orthorhombic RhScSrO4 (#62) / r²SCAN / magnetic moment: 0.00 μB per atom
Li2ZnSnS4 (I-4) / r2SCAN+rVV10 / magnetic moment: 0.00 μB per atom
orthorhombic Cu2AgSr3O6 (#63) / r2SCAN+U / magnetic moment: 0.00 μB per atom
hexagonal Fe12Dy2As7 (#174) / r²SCAN (remark: 4f moments left out; the magnetic order is undecided) / magnetic moment: 0.00 μB per atom